Calculated properties

chalcopyrite CdGeAs2, As-site Sb (Sb_As), 1 in every 16 substituted | r²SCAN+D3(BJ)-ATM | calculated gap between filled and empty levels: 0.123 eV
trigonal CsNaPbF6 (cesium sodium lead fluoride) (#149), neutral F vacancy (V_F), 27-site supercell | evGW0@r²SCAN | calculated gap between filled and empty levels: 4.378 eV
monoclinic CdGa4Sb4Se (#8), Se-site As (As_Se), 1 in every 4 substituted | LDA | calculated gap between filled and empty levels: 0.000 eV
tetragonal TaIrZn2 intermetallic (#119), neutral Ta-on-Ir antisite defect (Ta_Ir), 32-site supercell | r2SCAN | calculated gap between filled and empty levels: 0.000 eV